Relaxed structures from a DFT study of a free-standing (112) film of 8 cation layers cut from tetragonal (P42/nmc) HfO2; indexed on a 3.6 × 3.6 × 5.2 Å cell, with 3 H2O taken up on each face per 36 Å² cell

They can include metastable forms, forms that only their symmetry keeps from distorting, and reference structures, such as a clean host or a free molecule. Many lattices were held, and may come from another functional. Learned potentials proposed many of the starting structures, and made any amorphous part.

A film (12 H, 16 Hf and 38 O atoms), relaxed in r2SCAN+rVV10:
66
Lattice="5.0421 0 0 0 7.2123 0 0 0 31.7" pbc="T T F"
H 4.14 1.395 7.01
O 4.636 2.235 7.008
H 3.94 2.903 7.149
H 1.616 3.677 7.06
H 2.674 6.351 7.256
O 2.295 4.081 7.61
O 2.957 7.142 7.732
H 0.5 2.109 8.406
H 4.446 5.379 8.533
O 1.084 2.052 9.22
O 4.333 4.801 9.297
Hf 2.503 0.426 9.611
Hf 2.423 3.876 9.608
O 3.554 2.196 9.681
O 1.705 5.802 10.049
O 4.247 0.035 10.601
Hf 4.932 2.041 11.155
Hf 5.018 5.515 11.26
O 1.2 3.658 11.368
O 1.63 0.89 11.502
O 3.718 3.918 11.509
O 1.193 5.804 12.921
O 4.181 1.511 12.952
O 3.715 5.992 13.065
Hf 2.458 4.132 13.166
Hf 2.414 0.411 13.312
O 1.693 2.357 13.795
O 4.244 3.839 14.268
Hf 4.948 5.767 14.773
Hf 4.944 2.048 14.893
O 1.159 0.229 15.018
O 1.739 4.724 15.106
O 3.681 0.364 15.155
O 1.159 2.38 16.547
O 4.259 5.232 16.595
O 3.68 2.515 16.683
Hf 2.422 0.696 16.809
Hf 2.427 4.188 16.928
O 1.722 6.117 17.432
O 4.214 0.387 17.904
Hf 4.934 2.333 18.389
Hf 4.978 5.823 18.535
O 1.193 3.964 18.636
O 1.659 1.233 18.749
O 3.714 4.151 18.782
O 4.15 1.852 20.199
O 1.194 6.039 20.193
O 3.718 6.297 20.332
Hf 2.495 4.441 20.441
Hf 2.409 0.703 20.547
O 1.723 2.709 21.099
O 4.223 4.153 21.652
O 1.03 0.547 22.02
Hf 5.022 2.316 22.09
Hf 4.941 6.079 22.093
O 1.809 5.155 22.403
O 3.603 0.691 22.481
H 1.923 4.578 23.168
H 3.018 0.634 23.296
O 0.433 2.812 23.969
O 4.813 5.873 24.09
H 0.151 3.604 24.446
H 4.135 6.278 24.641
H 1.417 7.051 24.55
O 2.113 0.507 24.692
H 1.617 1.347 24.691
